At the r2SCAN+D4 level, SbAsSeS2 in P2_1/c shows a formation energy of -0.21 eV/atom. According to DFT-HSE06, β-sodium gallate has a calculated least direct gap of 4.65 eV, a calculated band gap with spin-orbit coupling of 4.65 eV, a density of 3.91 g/cm³ and an energy above competing phases of -136 meV/atom. Experiment gives it a density of 3.91 g/cm³ (β-NaFeO2 type).